Formula, Space group, Case, Theory, Result
C16H12CdN10S2, P-1, "(001) surface, ending in H over CH, H, half a plane of C, half a plane of C, N, C and C", r2SCAN+rVV10, Δz of surface H (positive away from the slab center) -0.10 angstrom
Ta-Nb compound TaNb5, "Cmmm, #65", "(110) facet, terminated by a half-occupied layer of Nb over Nb, Nb and Ta", DFT (r2SCAN), Δz of surface Nb (positive away from the slab center) -0.42 angstrom
TaNi2, I4/mmm, "(101) surface, ending in Ni over Ta", DFT (r2SCAN), Δz of surface Ni (positive away from the slab center) -0.16 angstrom
BaBiBS4, C2/m, "(100) surface, ending in S over Bi", DFT (r2SCAN), Δz of surface S (positive away from the slab center) 0.10 angstrom
Hg2CdSe2S, Cmc21, "(100) surface, ending in HgSe over CdS", r2SCAN+rVV10, Δz of surface Hg (positive away from the slab center) -0.54 angstrom; Δz of surface Se (positive away from the slab center) 0.19 angstrom
barium rhodium oxide (Ba4RhO6), "R-3c, #167", "(10-11) facet, terminated by a half-occupied layer of Rh over 2 O", DFT (r2SCAN), Δz of surface Rh (positive away from the slab center) -0.27 angstrom
HfTiO4 (hafnium titanate), "P-1, #2", "(001) facet, terminated by O over O and Hf", DFT (r2SCAN), Δz of surface O (positive away from the slab center) -0.03 angstrom
InGeTe3, P-31m, "(10-13) surface, ending in Te over Te, half a plane of Ge, Te, In, Te and Te", r2SCAN+rVV10, Δz of surface Te (positive away from the slab center) -0.17 angstrom
niobium molybdenum oxide (Nb9MoO25), "C2, #5", "(10-1) facet, terminated by a half-occupied layer of O over NbO", r2SCAN+U, Δz of surface O (positive away from the slab center) -0.27 angstrom
(100) tetragonal hafnium oxide surface, -, terminated by HfO2 over HfO2, DFT (r2SCAN), Δz of surface Hf (positive away from the slab center) -0.17 angstrom; Δz of surface O (positive away from the slab center) 0.16 angstrom
(010) Ag5O4Si surface, "Pnnm, #58", terminated by O over 2 O, DFT (r2SCAN), Δz of surface O (positive away from the slab center) -0.20 angstrom
Sc-Zr-In compound ScZrIn2, "P4/mmm, #123", "(102) facet, terminated by ScZrIn2 over ScZrIn2", DFT (r2SCAN), Δz of surface In (positive away from the slab center) 0.11 angstrom; Δz of surface Sc (positive away from the slab center) 0.03 angstrom; Δz of surface Zr (positive away from the slab center) -0.15 angstrom
CoBr2, P-3m1, "(10-11) surface, ending in half a plane of Co over Br", r2SCAN+U+rVV10, Δz of surface Co (positive away from the slab center) -2.05 angstrom
(100) As3La4O4 surface, "Amm2, #38", terminated by a half-occupied layer of LaO over As, DFT (r2SCAN), Δz of surface La (positive away from the slab center) -0.29 angstrom; Δz of surface O (positive away from the slab center) -0.08 angstrom
Co-Pd compound CoPd8, "I4/mmm, #139", "(100) facet, terminated by a half-occupied layer of CoPd2 over 3 Pd", DFT (r2SCAN), Δz of surface Co (positive away from the slab center) -0.35 angstrom; Δz of surface Pd (positive away from the slab center) -0.11 angstrom
indium iridium oxide (In2IrO6), "P4_2/mnm, #136", "(100) facet, terminated by O over 2 O", DFT (r2SCAN), Δz of surface O (positive away from the slab center) 0.16 angstrom